| crystal | case | method | remark | mean internuclear distance r of the bonds taking part in the stretch [Å] | Cartesian harmonic force constant k coupling the two atoms along their bond [eV/Å²] | H···O hydrogen-bond length [Å] |
|---|---|---|---|---|---|---|
| amorphous SiO2 with 4.1 OH per nm² | band of the O-H stretch of hydrogen-bonded OH bonded to Si (the lower in wavenumber of 2 such; one mode per cell) at the reacting site before the step (O)2Hf(NEtMe)2* + H2O → (O)2Hf(NEtMe)(OH)* + HNEtMe (earlier: Hf(NEtMe)4 binds at O-H and loses NEtMe as HNEtMe, then the grafted group loses NEtMe as HNEtMe to another O-H), 1.5 nm² cell | r2SCAN+rVV10 | one small patch, and a learned potential made the glass | 0.977 | 42.3 | 1.79 |